{"compound": "bcc Au (111) surface", "system": "8.4-Å-thick slab", "measured": "Au (fcc, Fm-3m): mean surface energy = 1.4 J/m²", "method": "WC", "remark": "doubtful: it includes the strain energy of another functional's geometry", "surface energy [J/m²]": 1.19}